First-principles data

compound	space group	system	method	mean transverse normal strain [%]
Sr2MgGe2O7	P-42_1m	uniaxial [001] strain of +0.5%	r2SCAN	-0.125